Sc-Ni-Cu compound Sc₃Ni₇Cu₂ (R3̄m) | r²SCAN | computed energy gap: 0.0 eV
barium palladium tantalum oxide (Ba₂PdTaO₆) (Fm3̄m) | r²SCAN | ħω_p: 2.66 eV | Fermi velocity vF (rms): 5.49 ×10⁵ m/s | product of resistivity and mean free path: 38.4 ×10⁻¹⁶ Ω m²
Ag-Zn-In compound AgZn₂In₂ (C2/c) | r²SCAN | Ag 4d contribution to N(EF) in states per eV per Ag atom: 0.044 | Zn 3d contribution to N(EF) in states per eV per Zn atom: 0.009 | In 5s contribution to N(EF) in states per eV per In atom: 0.11 | In 5p contribution to N(EF) in states per eV per In atom: 0.50
β-PdCl2 (R-3) | r2SCAN+rVV10 | E above hull: 5 meV/atom | cohesive energy (E_coh): 3.06 eV atom⁻¹ | mass per unit volume: 4.30 g/cm^3; vs lab value: PdCl2 (phase not stated): cohesive energy 2.83 eV per atom (heats of formation), density 4 g/cm³ (291 K)
Ag-Ga-Al compound AgGa₄Al₇ (P3̄m1) | r²SCAN | ħω_p: 9.12 eV | Fermi velocity vF (rms): 11.8 ×10⁵ m/s | product of resistivity and mean free path: 7.53 ×10⁻¹⁶ Ω m² | minimum plasma energy ħω_p: 8.58 eV | Drude plasma energy (maximum over directions): 9.38 eV | product of resistivity and electron mean free path along the most favourable axis: 7.04 ×10⁻¹⁶ Ω m²
Sn3Sb4 (R-3m) | r2SCAN+rVV10 | ħω_p: 4.08 eV | Fermi velocity vF (rms): 7.43 ×10⁵ m/s | product of resistivity and mean free path: 24.4 ×10⁻¹⁶ Ω m² | minimum plasma energy ħω_p: 4.01 eV | Drude plasma energy (maximum over directions): 4.11 eV | product of resistivity and electron mean free path along the most favourable axis: 24.1 ×10⁻¹⁶ Ω m²
C10H8F6N8O (Cc) | r2SCAN+rVV10 | mh* (19° from a*): 16 m₀ | mh at 19° to [001]: 31 m₀
cesium lithium bismuth arsenide (Cs₂Li₄BiAs) (Pmm2) | r2SCAN+rVV10 | E above hull: 39 meV/atom | cohesive energy (E_coh): 2.36 eV atom⁻¹ | mass per unit volume: 4.04 g/cm^3 | ΔHf (incl. SOC): -0.650 eV atom⁻¹